incoming Cl atom adsorbed on Mo(110) with 8.9 Cl per nm² already on the surface (1.12 nm² surface supercell) was studied in rev-vdW-DF2, where its adsorbate net charge from Bader charge analysis equals -0.55 e, its Δφ on adsorption equals -0.07 eV and its upper end of the adsorbate's harmonic vibrational spectrum equals 241 1/cm. Within HSE06 on r²SCAN geometries, an O atom (bonded to 1 In and 3 Zn; 3.29 Å from the defect) at interstitial H (charge -1; as a hydroxyl; nearest metals Zn at 2.4 Å, In at 2.6 Å, In at 2.8 Å, In at 2.9 Å and In at 3.1 Å) in amorphous In-Ga-Zn-O (In:Ga:Zn = 5:1:6) (remark: such values missed their lab check; a learned potential made the glass; metals trap two of the electrons, and in HSE06 such forms are almost never as stable as charge +1; includes a lasting rearrangement of the glass) is found to have a nuclear quadrupole coupling constant C_Q of ¹⁷O of -1.34 MHz. Within HSE06 on r²SCAN geometries, an O atom (bonded to 3 In and 1 Zn; 3.39 Å from the defect) at interstitial H (charge -1; as H on metal; nearest metals Zn at 1.7 Å, In at 1.8 Å, Ga at 2.9 Å, Zn at 3.0 Å and In at 3.2 Å) in InGaZnO₄ in the amorphous state (remark: such values missed their lab check; a learned potential made the glass; usually not the lowest form at this charge; includes a lasting rearrangement of the glass; the sign means little, as η is near 1) is found to have a nuclear quadrupole coupling constant C_Q of ¹⁷O of -1.82 MHz. Within rev-vdW-DF2//r²SCAN+rVV10, the reaction O-AlMe2* + O3 → O-AlMe(OOOMe)* (oxidant's insertion; following O-H* + AlMe3 → O-AlMe2* + CH4; the grafted Al is bonded to one O and one OH of the surface) on α-phase Al₂O₃(0001) surface after hydroxylation, with an areal density of bridging OH of 15.3 nm⁻² (surface cell area 1.37 nm²) (remark: not checked against measurements; its electronic state is in doubt; the surface has already gained unpaired spins) is found to have an adsorption energy before reaction (negative if bound) of -1.12 eV.